The (01-11) surface plane of trigonal CsK2Sc(PO4)2 (space group P-3m1) (outermost layer half a plane of CsO2, subsurface K, from the bulk band edges) was studied in HSE06 hybrid DFT, where its ionization potential (IP) equals 6.46 eV.

rhombohedral NbSeS (space group R3m) was studied in r²SCAN+rVV10, where its layer thickness z_max − z_min from atomic coordinates equals 3.24 Å, its lattice strain on going from bulk to free-standing monolayer equals 0.0 %, its basal spacing of the crystal equals 6.32 Å and its shortest interatomic distance between layers equals 3.65 Å.

A Li-on-Ca substitution in anorthite (CAS2) (space group P-1) (site 2i at 0.19 0.08 0.08, in the growth that favours it most) was studied in r²SCAN with HSE06 band edges (remark: further charges may be stable), where its formation energy E_f of the defect with charge 0 for a Fermi level at the top of the valence band equals 1.96 eV and its formation energy E_f of the defect with charge -1 for a Fermi level at the top of the valence band equals 3.81 eV.

H in an interstitial position in chalcopyrite magnesium silicon arsenide (space group I-42d) (in the growth that favours it most) was studied in r²SCAN with HSE06 band edges, where its formation energy E_f of the defect with charge +1 for a Fermi level at the top of the valence band equals 0.79 eV and its formation energy E_f of the defect with charge -1 for a Fermi level at the top of the valence band equals 2.89 eV.